At the transition-state theory on ωB97M-V//r²SCAN+rVV10 level, the reaction Mo(CO)6 → Mo(CO)5* + CO at a full inhibitor layer of pivalic acid (bound by tBuCOOH + OH* → C5H9O2* + H2O; 2.8 per nm²) on amorphous SiO2 with 4.1×10¹⁴ OH/cm² (A = 1.45 nm², P = 10 Pa) (remark: not checked against measurements; one patch of a glass that a learned potential made; the slab has a lower form; with estimated vibrations) shows a log10 of the net rate per site in s⁻¹, ignoring competing reactions (150 °C) of -16.0, a log10 of the net rate per site in s⁻¹, ignoring competing reactions (250 °C) of -13.0 and a log10 of the net rate per site in s⁻¹, ignoring competing reactions (350 °C) of -11.0. According to DFT (LDA), NaTaO3 perovskite ((001) film at +3% biaxial strain, space group Cc, pseudocubic axes a ≤ b) (remark: not checked against measurements) has a mean polar displacement of Ta along a of 0.092 Å, a mean polar displacement of Ta along b of 0.092 Å and a mean polar displacement of Ta along c of 0.002 Å. According to PBE0-D3(BJ)//ωB97X-D3(BJ), gaseous SbH2(NCO) (name: dihydrido(isocyanato)antimony) (remark: not checked against measurements) has a vertical ionization energy of 9.67 eV, an adiabatic ionization energy of 9.34 eV, an adiabatic electron affinity of 0.85 eV and an anion vertical detachment energy of 2.18 eV. According to DFT (LDA), HfO2 in the tetragonal P42/nmc phase with 12.5% tin substitution on the cation sublattice (zero stress, one Hf28Sn4O64 special quasirandom structure (SQS)) (remark: the same calculation in r2SCAN+rVV10 missed its lab check; the tetragonal cell is distorted, and is tetragonal only on average) has an energy relative to the polar Pca21 phase of 57.3 meV per formula unit. At the transition-state theory on HSE06-D3(BJ)//r²SCAN+rVV10 level, the reaction GeH4(g) → GeH3* + H* (dissociative adsorption) at the two atoms of one dimer (bare Si and bare Si) on clean Si(001)-(2×1) surface with a nearby Ga atom in the nearest equivalent top site without a bond to the reaction site (in-plane supercell area 2.36 nm²) (remark: r2SCAN+rVV10 missed its lab check on barriers) shows a log10 of the rate constant of crossing the barrier in s⁻¹ (from the adsorbed state, 800 °C) of 9.7 and a log10 of the rate constant of crossing the barrier in s⁻¹ (from the adsorbed state, 1000 °C) of 9.9. At the hybrid DFT (HSE06) level, an interstitial C atom in rutile (TiO2) (remark: a lower state may be missing; the host's gap is unsure; this method missed its lab check) shows a transition level above valence band (+4/+3) of 3.02 eV and a transition level below conduction band (+4/+3) of 0.39 eV. According to r²SCAN+rVV10, a surface O atom (bonded to Zn and In, and to Si of the adsorbate; 0.9 Å below the adsorbate-free surface's top heavy atom) beside intact adsorbed SiH3(NiPr2) on pristine surface of amorphous InGaZnO4 (coverage = 0.86/nm2) (remark: one small patch, and a learned potential made the glass; partly dissociated, with a bond stretched by over 18%; at best metastable, as a reacted form is lower; a bond of the surface opens) has a bond length O-Zn of 1.94 Å, a bond length O-In of 2.14 Å and a bond length O-Si (to the adsorbate) of 1.67 Å. According to ωB97X-D3(BJ), gaseous NI3⁻ (doublet, anion of: nitrogen triiodide) has a zero-point energy of 0.073 eV. At the DFT (r2SCAN) level, C incorporated interstitially at the interface of a commensurate heterostructure of tetragonal MoSi2(110) and Ta-terminated WC-type TaN(0001) (preferred interstitial site, one solute in every 0.71 nm², 4:9 surface cells coincident, 0.1° twist, TaN lattice strained by 2.8% and 2.5%) (remark: not checked against measurements; an idealized interface, with no sites tried inside the TaN) shows a segregation energy from an interstitial site in bulk MoSi2 (negative if bound) of -4.23 eV. At the DFT (r2SCAN) level, interstitial O2 in a-InGaZnO with In:Ga:Zn = 1:1:4 (charge 0, as a triplet O2 molecule, with O bonded to Zn at 2.44 Å, and O bonded to no metal) (remark: a learned potential made the glass) shows a O-O bond length of 1.216 Å, a highest harmonic wavenumber of the defect's atoms, with the host held of 1470 cm-1 and a mean Bader charge of that O of -0.10 e. At the rev-vdW-DF2//r²SCAN+rVV10 level, the reaction N-H* + Hf(OtBu)4 → N-Hf(OtBu)3* + tBuOH (Hf(OtBu)4 = tetrakis(tert-butoxo)hafnium) on AlN(0001) with 3/4 ML NH2 and 1/4 ML NH3 on the top-layer Al atoms (in-plane cell area 1.00 nm²) (remark: not checked against measurements; the polar slab has an unscreened field) shows a reaction energy (from the separated reactants to the adsorbed products) of 0.33 eV, a reaction energy (from the separated reactants to the separated products) of 0.48 eV, a reaction energy (from the separated reactants to the separated products, with the surface annealed) of -0.90 eV and a desorption energy of the gaseous product of 0.14 eV. At the DD-PBE0 on HSE06 geometries level, a Ge-for-Al substitution in α-Al2O3 (charge 0, spin 1/2, about C3 symmetry, nucleus: Al with 6 O at 1.86 to 1.97 Å, 2.75 Å from the atom with the most spin) (remark: this charge is never the stable one) shows a quadrupole coupling eQVzz/h of ²⁷Al of 2.37 MHz and a net spin on the atom (in its Voronoi cell) of -0.001 electrons. At the DFT (r2SCAN) level, W-for-Co substitution at the Σ11 (113)[1-10] symmetric tilt grain boundary in cubic fluorite-type CoSi2 (solute replacing Co at 1.0 Å from the GB plane, coverage of 1 atom per 0.94 nm²) (remark: not checked against measurements; the solute relaxes over 1 Å off that site) shows a segregation energy from a substitutional site in bulk CoSi2 (negative if bound) of -1.55 eV. At the LAK + Boltzmann transport with a constant mean free path level, rock-salt LuBi (r2SCAN lattice parameters and atomic positions) (remark: the same calculation in r2SCAN missed its lab check; without dispersion, so weakly bound layers or chains may lie too far apart; the mean Hall coefficient's sign depends on the scattering that is assumed) shows an ordinary weak-field Hall coefficient at 295 K (negative if electron-like) of -8.71 ×10⁻¹⁰ m³/C. According to LC-ωPBE-D3(BJ)/SMD//B3LYP-D4, the Si-N bond-breaking reaction in wet etching of silicon nitride by aqueous F⁻ (cluster model SiF3-NHSiH3) (no further explicit waters, etchant at 1 mol/L, associative path) (remark: this method missed its lab check; no saddle was found, so a constrained structure stands in for it; with so few waters the separated reactants lie too high, so the etchant seems too reactive) has a Gibbs energy of the second transition state relative to the separated reactants (Si-N breaks, 25 °C) of 126.5 kJ/mol. At the r²SCAN+rVV10 level, a 4-layer stack of InSe in AbbA BccB CaaC AccA stacking (stacking order: bottom → top, anions: uppercase) (remark: not checked against measurements) shows a mean electrostatic potential at layer 2's atoms minus layer 1's (from the bottom) of 12.7 mV, an electron transfer upward from layer 1 to layer 2 of 0.19 ×10¹² cm⁻², a mean electrostatic potential at layer 3's atoms minus layer 2's (from the bottom) of -1.6 mV, an electron transfer upward from layer 2 to layer 3 of 0.32 ×10¹² cm⁻², a mean electrostatic potential at layer 4's atoms minus layer 3's (from the bottom) of -13.5 mV and an electron transfer upward from layer 3 to layer 4 of 0.10 ×10¹² cm⁻². According to PBE0-D3(BJ)//ωB97X-D3(BJ), the gas-phase ion-pair formation e⁻ + W(tBu)Cl5 → WCl5⁻ + tBu⁺ + e⁻ (remark: not checked against measurements) has a thermochemical threshold energy at 0 K of 3.95 eV. According to ωB97X-D3(BJ), gaseous Ir(CO)(N2)⁻ (singlet, anion of: carbonyl(dinitrogen)iridium) has a Hirshfeld charge on the Ir atom of -0.44 e, a Hirshfeld charge on the carbonyl ligand of -0.35 e and a Hirshfeld charge on the dinitrogen ligand of -0.22 e. According to HSE06//r²SCAN+rVV10, the reaction HCl(g) → HCl(surface, split or whole) on amorphous HfO2 with 6.7 OH per nm², after adsorbing 6.7 HCl per nm² (1.20 nm² cell) (remark: not checked against measurements; a rebuilt layer, which a real surface needn't reach; one patch of a glass that a learned potential made) has a mean reaction energy (from zero up to this coverage) of -0.86 eV and a mean reaction energy (from 5.0 per nm² up to this coverage) of -0.57 eV. According to ωB97M-V/C-PCM//B3LYP-D4, the aqueous SiH(OH)2-GeH3 + OH⁻ reaction (Si–Ge cleavage, SiGe cluster model) (associative attack at 1 molar etchant, with 3 more water molecules included explicitly) (remark: this method missed its lab check; ωB97M-V's barriers for Ge and SiGe are far above those from measured etch rates) has a Gibbs energy barrier at 25 °C (largest rise from the reactants or any minimum reached first) of 40.0 kJ/mol and a log10 of the Eyring rate per bond in s⁻¹ (25 °C, 1 mol/L of etchant) of 5.8. At the PBE0-D3(BJ)//ωB97X-D3(BJ) level, the gas-phase dissociative ionization e⁻ + In(MeCp)Me2 → In(MeCp)Me⁺ + CH3 + 2 e⁻ (remark: not checked against measurements) shows a thermochemical threshold energy at 0 K of 8.16 eV. According to ωB97M-V//ωB97X-D3(BJ), gaseous MoMe2⁻ (sextet, anion of: dimethylmolybdenum) (remark: a ground state's spin is unsure) has an electronic energy of the quartet relative to the sextet of -0.02 eV. According to DFT (r2SCAN), polar orthorhombic (Pca21) ZrO2 with La on 6.25% of the cation sites and Nb on 6.25% of the cation sites (film orientation (001), biaxial strain +2%, alloy model: one Zr28La2Nb2O64 SQS, domain state: single, tensor axes: 1 = long axis, 3 = P direction from the fluorite reference) (remark: not checked against measurements) has a piezoelectric constant e33 of -2.88 C/m², a piezoelectric constant e31 of -5.15 C/m², a piezoelectric constant e32 of -3.00 C/m², a piezoelectric constant e15 of -0.79 C/m² and a piezoelectric constant e24 of 0.47 C/m². At the DFT (r2SCAN) level, a Zn atom (bonded to 4 O; 3.79 Å from the defect) at an O vacancy (charge 0; the missing O was bonded to 2 In and 1 Zn; nearest metals In at 1.7 Å, Zn at 2.0 Å, In at 2.2 Å, In at 3.1 Å and Zn at 3.8 Å) in amorphous indium-zinc oxide (1:1 In:Zn) (remark: not checked against measurements; a learned potential made the glass; with the core hole its sign may differ) shows an initial-state Zn 1s binding-energy shift (relative to its element's mean in the defect-free film) of -0.03 eV and an initial-state Zn 1s binding-energy shift (relative to the same atom without the defect) of 0.05 eV.